BaSrAl4 (space group F-43m, cubic) by r2SCAN+D3(BJ) -> ΔHf -0.24 eV atom⁻¹
Sr2PdH4 (space group I4/mmm, tetragonal) by GGA-PBEsol -> CBM effective mass 0.42 m_e
AlAsSiSe (space group P3m1, trigonal), +2% uniaxial strain along [11-20], other dimensions held by TASK -> calculated minimum direct energy gap 2.570 eV
FeCu4S4 (space group I-42m, tetragonal), +2% uniaxial strain along [001] by GGA-PBEsol -> electronic density of states near the Fermi level (within about 0.2 eV) 0.347 states/eV per atom, spin polarization near the Fermi level 87.23 %, maximum spin magnetic moment on a single atom 2.909 Bohr magnetons, strain energy per atom 1.411 meV per atom, stress along the uniaxial loading direction (positive for tension) 1.395 GPa
SrVF6 (space group R-3m, rhombohedral), +2% biaxial strain in the (11-20) plane by PBEsol+U -> total magnetic moment per atom 0.12 Bohr magnetons per atom
Ga4N3As (space group P3m1), -1.5% uniaxial strain along [1-100] by HSE06 hybrid DFT -> atomic volume 13.7 Å³ per atom
LiPtH (space group P4/mmm) by PET-OMat-S (machine-learned potential) (remark: without LO-TO splitting) -> highest-frequency Γ mode without LO–TO splitting 978 cm^-1
LaGaAl (space group P-6m2, hexagonal) by WC -> softest optical mode frequency at q = 0 (negative if unstable) 73.41 cm^-1
Ag5Cu3 (space group P4/mmm, tetragonal), +0.75% uniaxial strain along [110] by HSE06 hybrid DFT -> electronic density of states near the Fermi level (within about 0.2 eV) 0.226 states/eV per atom, strain energy per atom 0.288 meV per atom, stress along the uniaxial loading direction (positive for tension) 0.642 GPa
Cd3HgSe4 (space group R3m, rhombohedral), on the lattice of Cd3HgS4 by r2SCAN meta-GGA -> calculated minimum direct energy gap 0.649 eV
TaRh (space group P4/mmm, tetragonal) by HSE06 hybrid DFT -> bulk modulus B0 263 GPa
Ti3AuRh2 (space group P4/mmm, tetragonal) by GGA-PBEsol -> total magnetic moment per atom 0.04 Bohr magnetons per atom
Al6PAs5 (space group P-4m2, tetragonal) by GFN1-xTB (tight binding) -> atomic volume 21.6 Å³ per atom
NbTa2Mo (space group F-43m, cubic), on the lattice of NbW2Mo by HSE06 hybrid DFT -> calculated VBM–CBM gap 0.00 eV
Hg3Mg3Se5Te (space group P3m1, trigonal) by CAM-B3LYP -> atomic volume 29.0 Å³ per atom
ScInOSe2 (space group P4/nmm, tetragonal) by SevenNet-l3i5 (machine-learned potential) -> atomic volume 21.1 Å³ per atom
BaPb2V6O18 (space group C2) by HSE06 hybrid DFT -> softest optical mode frequency at q = 0 (negative if unstable) 24.22 cm^-1
rock-salt CsF by r2SCAN meta-GGA -> lattice parameter a 6.014 Å, crystallographic density Dx 4.640 g/cm^3, mean NN distance 3.007 Å, mean F–neighbor distance (6 nearest neighbors) 3.007 Å; vs measured: a = 6.02 Å (NaCl structure, 293 K), density 4.64 g/cm³ (single crystal)
In5P2As2Sb (space group R3m, rhombohedral) by GGA-PBEsol -> ΔHf -0.15 eV atom⁻¹
CaCoCu2O4 (space group P4/mmm) by PBEsol+SOC -> total magnetic moment per atom 0.19 Bohr magnetons per atom
Pd7Cd (space group Fm-3m) by HSE06 hybrid DFT -> calculated VBM–CBM gap 0.00 eV
SrPtP (space group P-6m2, hexagonal) by r2SCAN meta-GGA -> ΔHf -1.25 eV atom⁻¹
ScGaN2 (space group Pmn21) by HSEsol -> calculated VBM–CBM gap 3.64 eV
Zn3Al (space group P-1) by r2SCAN meta-GGA -> electronic density of states near the Fermi level (within about 0.4 eV) 0.270 states/eV per atom
Al2B2P3Sb (space group R3m, rhombohedral) by GGA-PBEsol -> softest optical mode frequency at q = 0 (negative if unstable) 74.83 cm^-1, directionally averaged lattice thermal conductivity κL at 300 K 28.41 W/m·K, κL perpendicular to c at 300 K 35.65 W/m·K, isotropic average of the lattice thermal conductivity tensor at 300 K in the absence of isotopic disorder 28.86 W/m·K
Hg4SSe2Te (space group P2/m) by r2SCAN meta-GGA -> crystallographic density Dx 9.618 g/cm^3, mean NN distance 2.863 Å, lattice parameter a 7.069 Å, b-axis length 4.084 Å, lattice parameter c 7.096 Å, interaxial angle β in the conventional cell 109.3 degrees
Zr2TiRh3 (space group P4/mmm, tetragonal) by r2SCAN meta-GGA -> atomic volume 16.6 Å³ per atom
Ti4HfC4 (space group I4/m, tetragonal) by GFN1-xTB (tight binding) (remark: without LO-TO splitting) -> highest-frequency Γ mode without LO–TO splitting 543 cm^-1
Sc6Bi3TeSe2 (space group C2/m, monoclinic) by DFT-LDA (remark: doubtful: it includes the strain energy of another functional's geometry) -> ΔHf -1.14 eV atom⁻¹
ScPO4 (space group P2/c, monoclinic) by HSE06+BSE -> binding energy of the lowest zero-momentum exciton 0.727 eV, energy of the lowest optically active exciton 4.993 eV, index of refraction at 589 nm (excitons included) 2.091
SrGeF6 (space group Fm-3m, cubic) by r2SCAN+SOC -> CBM effective mass 0.64 m_e
VRuPtPd (space group Pmmm, orthorhombic), on the lattice of TaRuPtPd by PET-MAD-S 1.6 (machine-learned potential) -> softest optical mode frequency at q = 0 (negative if unstable) -98.82 cm^-1